DFT results

hexagonal Ta5CN4(20-23) slab in P-6m2 / r²SCAN / E_surf: 3.0 J/m^2
tetragonal BiYOS2 in P4/nmm / vdW-DF3-opt2 / net magnetization: 0.0 μ_B/atom
GaSiAsO5 in C2/c / r²SCAN+rVV10 / formation energy from the elements: -2.2 eV per atom
orthorhombic BaTe2O7 in Cmcm / a fit to the RPA's screening (on r²SCAN's bands) / screening wavenumber: 1.41 Å⁻¹
tetragonal ReSr2O4 in P4/n / HSE / cell volume per atom: 17 A^3/atom
monoclinic Ga5CaSi3 in C2/m / r²SCAN / cell volume per atom: 21 A^3/atom
tetragonal FeNb2 in P42/mnm, double counting: fixed, bands: r2scan, kelvin: 600 / r²SCAN+DMFT at 600 K with a fixed double counting, paramagnetic / calculated paramagnetic-phase band gap from dynamical mean-field theory: 0.0 eV / m*/m_DFT from DMFT: 1.50 / electronic specific heat coefficient γ per formula unit from dynamical mean-field theory: 10.4 mJ/(mol K²) / largest long-lived local moment along one axis in paramagnetic DMFT: 0.90 μ_B / largest instantaneous local magnetic moment along one axis from DMFT: 2.00 μ_B
Ca4AuSb3 in Fdd2 / r²SCAN / mass per unit volume: 4.60 g/cc / atomization energy per atom: 3.48 eV per atom
orthorhombic MnNiMgO4 in Cmmm / r²SCAN+U / net magnetization: 0.0 μ_B/atom
monoclinic V6BaO16 in Cm / r²SCAN+U / net magnetization: 0.0 μ_B/atom
α-V2Cu2O7 / r²SCAN+U / max. AM spin splitting: 0.09 eV / mean altermagnetic band splitting: 0.015 eV / energy of the lowest non-altermagnetic order relative to the lowest altermagnetic order: 0.5 meV per magnetic atom
Sr8Ti7VN16 in P4mm, double counting: fixed, bands: r2scan, kelvin: 600 / r²SCAN+DMFT at 600 K with a fixed double counting, paramagnetic / calculated paramagnetic-phase band gap from dynamical mean-field theory: 0.0 eV